Simulation summary

[RPBE] N diffusion along the coincidence interface of Rh(111) with N-terminated wurtzite AlN(000-1), periodic interface cell with 4:3 surface cells, 30° between the lattices, AlN strain -0.1% × -0.1% (remark: the same calculation in r2SCAN missed its lab check; an idealized interface): migration barrier of the interstitial N (along [-101]) = 0.95 eV, migration barrier of the interstitial N (along [1-21]) = 0.95 eV
[DFT (PBEsol)] nitrogen diffusion in the Ru lattice (remark: the same calculation in r2SCAN missed its lab check): migration barrier of the interstitial N = 1.06 eV